DFT results

We ran LDA on ordered AlP0.4As0.2Sb0.4 (space group R3m) (-3% biaxial strain parallel to (0001)) and found that its computed VBM–CBM gap is 0.00 eV. When PbHg3S2Te2 (space group R3m) is calculated with vdW-DF2, the computed VBM–CBM gap is 0.00 eV. We ran HSE06 on ordered K0.5Na0.5CaClBr2 (space group Amm2) and found that its computed VBM–CBM gap is 5.61 eV. When BaSr5SSe3Te2 (space group Cm) (-2.4% uniaxial strain along [100], other dimensions held) is calculated with r2SCAN, the computed VBM–CBM gap is 2.18 eV.